Formula; Space group; Method; Result
AgAlCr4S8; F-43m; DFT-r2SCAN; distance to the next valence band of its spin 0.00 eV
alluaudite-like NaCo3(HPO4)2(PO4); -; r2SCAN+U; distance to the next valence band of its spin 0.01 eV
AgCrS2; R3m; DFT-r2SCAN; distance to the next valence band of its spin 0.00 eV
Na4Sc3NpS8; R-3m; DFT-r2SCAN; distance to the next valence band of its spin 0.00 eV
BiCr(PO4)2; P-3m1; r2SCAN+U; distance to the next valence band of its spin 0.11 eV
C22H22CoN8O6S2; P-1; r2SCAN+rVV10; "distance to the next valence band of its spin 0.08 eV; distance to the valence top of the other spin 0.18 eV"
KCmSiSe4; P21; r2SCAN+rVV10; distance to the next valence band of its spin 0.01 eV
Mn2Ge3O8; C2/m; r2SCAN+U; distance to the next valence band of its spin 0.38 eV
C16H12NiO12; P-1; r2SCAN+rVV10; "distance to the next valence band of its spin 0.04 eV; distance to the valence top of the other spin 0.04 eV"
NaTl3Np2Te6; C2/m; r2SCAN+rVV10; distance to the next valence band of its spin 0.08 eV
AgZnFeF6; P-31c; r2SCAN+U; distance to the next valence band of its spin 0.00 eV
Ra2GdAmO6; Fm-3m; DFT-r2SCAN; distance to the next valence band of its spin 0.05 eV
Ba2FeO3Br; P4/nmm; r2SCAN+U+rVV10; distance to the next valence band of its spin 0.00 eV
K4CeY3Se8; R-3m; r2SCAN+rVV10; "distance to the next valence band of its spin 1.51 eV; distance to the valence top of the other spin 1.48 eV"
C8H10CuN6S2; P-1; r2SCAN+rVV10; distance to the next valence band of its spin 0.04 eV
TlRuCl6; C2/c; r2SCAN+rVV10; distance to the next valence band of its spin 0.23 eV
C18H38Cl4CrO4Zn2; P-1; r2SCAN+rVV10; "distance to the next valence band of its spin 1.04 eV; distance to the valence top of the other spin 2.29 eV"
Rb2TlMn2F7; I4/mmm; r2SCAN+U; distance to the next valence band of its spin 0.00 eV
Cs2AgCuF6; I4/mmm; DFT-r2SCAN; distance to the next valence band of its spin 0.24 eV
RbNaMnBr4; P2_1/m; r2SCAN+U+rVV10; distance to the next valence band of its spin 0.34 eV
BiRuSbO6; P-31c; DFT-r2SCAN; distance to the next valence band of its spin 0.62 eV
Li2Fe2NpO6; C2/m; r2SCAN+U; distance to the next valence band of its spin 0.00 eV
Sr2TaWO6; Fm-3m; r2SCAN+U; distance to the next valence band of its spin 0.49 eV
CuCrF5; C2/m; r2SCAN+U; distance to the next valence band of its spin 0.03 eV
Ba6Co6O16F; Cm; r2SCAN+U; distance to the next valence band of its spin 0.13 eV
SrCuF5; C2/c; DFT-r2SCAN; distance to the next valence band of its spin 0.00 eV
Tl2FeCrF6; I4/mmm; r2SCAN+U; distance to the next valence band of its spin 0.57 eV
Rb2PrPuO6; Fm-3m; DFT-r2SCAN; distance to the next valence band of its spin 0.00 eV
Ba3CaAm2O9; P-3m1; DFT-r2SCAN; distance to the next valence band of its spin 0.11 eV
Ba2CrMoO6; I4/mmm; r2SCAN+U; distance to the next valence band of its spin 0.99 eV
cobaltomenite (CoSeO3·2H2O); -; r2SCAN+U; distance to the next valence band of its spin 0.00 eV
CaMnInBr5; C2/c; r2SCAN+U+rVV10; distance to the next valence band of its spin 0.28 eV